First-principles data

tetragonal BaSrTi2O6 (P4/mmm) was studied in LDA, where its formation energy equals -3.56 eV atom⁻¹.
rhombohedral MnCoTi2O6 (R3) was studied in PBEsol, where its formation energy equals -2.33 eV atom⁻¹.
Pt5PdGe2Si (Pm) was studied in PBE, where its formation energy equals -0.45 eV atom⁻¹.
wurtzite ZnTe was studied in PBE+D3(BJ), where its formation energy equals -0.37 eV atom⁻¹. As measured, ZnTe (zincblende, F-43m) has a formation enthalpy of -120.5 kJ/mol (298 K).
orthorhombic ZrSiO4 (Pmc21) was studied in PBEsol, where its formation energy equals -3.04 eV atom⁻¹. As measured, ZrSiO4 (phase not stated) has a formation enthalpy of -2023.8 kJ/mol (298 K).
Within PBE+D3(BJ), tetragonal Sn2O (I41/amd) is found to have a formation energy of -0.51 eV atom⁻¹.
tetragonal YScPb (I4/mmm) was studied in PET-OMat-S (machine-learned potential), where its formation energy equals -0.48 eV atom⁻¹.
Within PBE+U, cubic Mn3Ru4AgO12 (Im-3) is found to have a formation energy of -1.50 eV atom⁻¹.